Crystal & System & Method & Remark & Result \\
\hline
a bilayer of GaSe-type GaInSe2 (Se-In-Ga-Se from the bottom) on SnSe2 midway between AbC AccA and AbC BaaB stacking & sites lettered from the bottom, anions in capitals, strained to a common lattice & rev-vdW-DF2 & not checked against measurements & electrostatic potential step (vacuum above minus below) 281.5 mV \\
(100) ScF$_{3}$ at the fivefold site & ligand transfer F* + TiCl4 → Cl* + TiFCl3, which hands Cl to a top Sc atom (originally bonded to 5 F; already with 2 Cl in place of as many F), 1.62 nm² cell & r²SCAN+rVV10 & other bonds change too; the saddle covers only part of the step & Bader charge of the reacting F atom at the transition state -0.72 e; Bader charge of the reacting Ti atom at the transition state 2.12 e; Bader charge of the reacting Cl atom at the transition state -0.71 e \\
homogeneous gas reaction Ta(CH$_{3}$)$_{3}$Cl$_{2}$ + SiHCl → Ta(SiHCl$_{2}$)(CH$_{3}$)$_{3}$Cl (bond insertion) & - & ωB97X-D3(BJ) & - & Hirshfeld charge on the Ta in the product 0.58 e; Hirshfeld charge on the Si in the product 0.20 e \\
β-Si$_{3}$N$_{4}$(0001) with surface densities of 6.0 nm⁻² for NH$_{2}$ and 6.0 nm⁻² for NH & band of the Si-N stretch of NH2 bonded to Si (mixed with the motion of the slab's own bonds; 4 modes per cell) at the reacting site before the step N-H* + SiMe3(NMe2) → N-SiMe2(NMe2)* + CH4, 1.5 nm² cell & rev-vdW-DF2 & such values missed their lab check in r2SCAN+rVV10 & harmonic wavenumber (intensity-weighted mean) 811 cm-1 \\